According to DFT (r2SCAN), the point defect Cu_Ga in zinc-blende GaP (q = -2) has a distance between Cu and its 4 nearest P neighbours of 2.27 Å and a stretching force constant between copper and each of its 4 nearest phosphorus atoms of 4.3 eV/Å².
According to DFT (r2SCAN), the point defect Cu_Al in zinc-blende AlP in F4̄3m (q = -2) has a distance between Cu and its 4 nearest P neighbours of 2.30 Å and a stretching force constant between copper and each of its 4 nearest phosphorus atoms of 3.6 eV/Å².